First-principles data

N substituting for O (NO) in delafossite PdCoO₂ (doped with 25% nitrogen) was studied in PBE (remark: doubtful), where its average DOS within approximately ±0.4 eV of the Fermi level equals 0.573 states/eV per atom and its spin polarization near EF equals -20.99 %. A neutral Zr vacancy (Vac_{Zr}) (site 1 of 3) in Hf₂Zr₃VN₆ (space group C2, No. 5) (36-atom host supercell) was studied in PBEsol, where its avg. 1NN radial relaxation around the defect (+ outward, − inward) equals 0.051 Å and its maximum atomic displacement in the host lattice equals 0.140 Å. the LiZrSiP(100) surface (space group P4/nmm, No. 129) (thickness t = 7.1 Å) was studied in PBE, where its computed bandgap equals 0.0 eV. Within PET-OMat-S (machine-learned potential), GaAl₂As₃ (space group I4̄m2, No. 119) is found to have a volume per atom of 24 A^3/atom. Within HSEsol, the rock-salt LiCl(001) surface (space group Fm3̄m, No. 225) (thickness t = 10.1 Å) is found to have a computed bandgap of 7.1 eV. Measurements on bulk LiCl (NaCl structure, Fm-3m) find a band gap of 9.4 eV. Within PBE0@PBE, neutral antisite Bi on the Sb sublattice (BiSb) in Bi₂Sb₂Se₃Te₃ (space group P1̄, No. 2) (30-atom host supercell) (remark: doubtful: the k-points may have missed a band edge, or a crossing of bands) is found to have a computed widest gap in the density of states around EF of 0.488 eV and a computed occupied-unoccupied gap of 0.488 eV. Within r2SCAN+SOC, V₂SbTeS (space group P2₁/m, No. 11) is found to have a computed bandgap of 0.0 eV. Within r2SCAN+rVV10, an atomically thin sheet of Ge₂Sc₂Se₅ (space group P3̄m1, No. 164) (1 ML) (remark: doubtful: it includes the strain energy of another functional's geometry) is found to have a formation energy per atom of -1.1 eV/atom. An atomically thin sheet of ordered Hf₀.₅Zr₀.₅S₂ (space group P2₁/m, No. 11) (2L) was studied in HSE06@PBE, where its computed bandgap equals 2.0 eV. Within PW91, the ScIn₂Cu₃O₆(010) surface (space group C2/m, No. 12) (thickness t = 4.9 Å) is found to have a VBM depth below vacuum of 4.6 eV. A neutral Nb self-interstitial (Nbᵢ) in ilmenite-type LiNbO₃ (space group R3̄, No. 148) (40-atom host supercell) was studied in WC, where its total spin magnetic moment of the cell equals 1 μB and its highest spin magnetic moment among all atomic sites equals 0.222 μB. PbCdI₄ (space group P2/m, No. 10) was studied in HSE06, where its computed smallest direct gap equals 3.355 eV. The (001) surface of B33 ZrNi (space group Cmcm) (10.2 Å film) was studied in PW91, where its work function φ equals 3.4 eV. Within PBE, a neutral Si vacancy (VSi) (4-fold site) in ordered Ge₀.₅Si₂.₅N₄ (space group R3̄m, No. 166) (28-atom host supercell) (remark: doubtful) is found to have a highest spin magnetic moment among all atomic sites of 0.206 μB. orthorhombic MgSiN₂ was studied in SevenNet-l3i5+D3(BJ) (machine-learned potential), where its formation energy per atom equals -1.3 eV/atom. Mg₃Hg₃SeS₅ (space group Cm, No. 8) was studied in AM05, where its mh* (harmonic average over directions) equals 0.271 mₑ and its mixing energy relative to MgHgS₂ and MgHgSe₂ in the R3m structure equals 5.521 meV/atom. the ordered MgS₀.₂₅Se₀.₇₅(112̄0) surface (space group P6̄m2, No. 187) (thickness t = 4.5 Å) was studied in PBEsol, where its surface energy γ equals 0.4 J/m^2. the Heusler Co₂MnSi(110) surface (thickness t = 7.8 Å) was studied in PBE (remark: doubtful: it includes the strain energy of another functional's geometry), where its surface energy γ equals 2.3 J/m^2. A neutral Ga vacancy (VGa) (site 4 of 5) in InGa₅As₆ (space group P1, No. 1) (relative to the pure elements, supercell of 24 atoms) was studied in MS2 (remark: doubtful: it includes the strain energy of another functional's geometry), where its formation enthalpy equals 3.3 eV. Within PBE, Cl substituting for O (ClO) (next to 1 Hf and 1 Zr) in Ba₂ZrHfO₆ (space group P4/mmm, No. 123) (doped with 16.7% chlorine) is found to have an average distance from the dopant site to its 2 nearest neighbors of 3.032 Å and a relative change in volume per atom of 27.74 %. Within HSE03, the ordered PbSe₀.₅Te₀.₅(112̄0) surface (space group R3̄m, No. 166) (thickness t = 8.8 Å) is found to have a conduction band minimum below the vacuum level of 3.7 eV. LaNi₄Zn (space group P6̄m2, No. 187) was studied in PBEsol, where its computed bandgap equals 0.0 eV. Neutral antisite Ga on the In sublattice (GaIn) (site 2 of 2) in InGaAsSb (space group Pm, No. 6) (32-atom host supercell) was studied in PBE, where its avg. 1NN radial relaxation around the defect (+ outward, − inward) equals -0.129 Å and its maximum atomic displacement in the host lattice equals 0.134 Å. FeSi-type PtAl was studied in r2SCAN (remark: doubtful), where its average DOS within approximately ±0.4 eV of the Fermi level equals 0.156 states/eV per atom.